Calculations on NiCo5 (space group Amm2) with r2SCAN yield an average atomic basin volume of cobalt from Bader analysis of 10.6 Å3 and an average atomic basin volume of nickel from Bader analysis of 10.8 Å3.

With r2SCAN+rVV10, we obtain for C15H13ClN2O2 (space group P-1) an average atomic basin volume of carbon from Bader analysis of 10.1 Å3, an average atomic basin volume of hydrogen from Bader analysis of 6.0 Å3, an average atomic basin volume of oxygen from Bader analysis of 15.6 Å3, an average atomic basin volume of nitrogen from Bader analysis of 13.5 Å3 and an average atomic basin volume of chlorine from Bader analysis of 30.2 Å3.